At the r2SCAN+rVV10 level, the R-3m CsICl2(01-12)/I-42d CuAlTe2(103) interface shows an interface separation energy of 0.62 J/m², a shortest interatomic distance across the interface of 2.15 Å and a dipole-induced potential shift at the interface of 0.00 eV.
According to r2SCAN with HSE06 band edges, the c-BN(001)–Nb5Sb4 interface (remark: this method failed its lab check) has a Schottky barrier Φn of 3.18 eV and a Schottky barrier Φp of 2.60 eV.
At the r2SCAN+rVV10 with HSE06 band edges level, the C2/m NbSb2(001)/P4mm PbTiO3(100) interface (remark: this method failed a lab check: a barrier's change between two metals on one substrate) shows a Schottky barrier Φn of 0.28 eV and a Schottky barrier Φp of 2.57 eV.
At the HSE06 level, a film of Fd-3m Ge(110) on F-43m ZnSe(110) (remark: this method missed its lab check) shows a CBO (Ge relative to ZnSe) of -0.09 eV. Measurements on the interface of Ge with ZnSe find a conduction band offset of 0.51 eV (ZnSe's edge is the higher, average of several measurements, amorphous and crystalline Ge, photoemission).
At the r2SCAN+rVV10 level, a film of F-43m AlSb(110) on I-42d CuAlTe2(110) shows a VBO (AlSb relative to CuAlTe2) of 0.10 eV.
According to dielectric-dependent PBE0, amorphous Zr0.7Si0.3O1.22N0.52 on Ge (remark: a learned potential made the glass; this method failed its lab check) has a calculated insulator bandgap Eg of 4.313 eV.
At the r2SCAN with HSE06 band edges level, a crystalline Ta3Pt/amorphous Al2O3 gate stack, interfacial oxygen 4.5 nm⁻² (remark: a learned potential made the glass; doubtful) shows a Schottky barrier Φp of 4.177 eV.
At the r2SCAN+rVV10 level, F-43m InP(100) on P-4m2 InGaP2(001) [zincblende (100)], fit 4 (remark: not checked against measurements) shows a VBO (InP relative to InGaP2) of -0.03 eV and a CBO (InP relative to InGaP2) of -0.36 eV.
According to r2SCAN+rVV10, the Pm-3n V3Ge(100)/Im-3m V(100) interface has an interface separation energy of 4.59 J/m², a shortest interatomic distance across the interface of 2.22 Å and a work function difference (V3Ge minus V) of -0.15 eV.
According to r2SCAN+rVV10, the Im-3m Nb(100)/P4/mmm BaNb4O6(001) interface has an interface separation energy of 2.46 J/m², a shortest interatomic distance across the interface of 2.17 Å and a work function difference (Nb minus BaNb4O6) of 0.47 eV.
According to r2SCAN+rVV10, the P63/mmc Zr2InN(0001)/P3121 GaAsO4(0001) interface (remark: this method failed a lab check: work of separation) has an interface separation energy of 5.29 J/m².
According to r2SCAN+rVV10, Fm-3m BaF2(111) on R-3m SrCN2(01-12) has an interface separation energy of 0.68 J/m², a shortest interatomic distance across the interface of 2.42 Å and a dipole-induced potential shift at the interface of -0.25 eV.